Calculated properties

We ran r2SCAN+rVV10 on RbGeI3 in P212121 and found that its theoretical density is 4.69 g/cm³, its signed distance to the hull of all other phases (positive above) is -16 meV atom⁻¹ and its cohesive energy Ec is 2.74 eV atom⁻¹.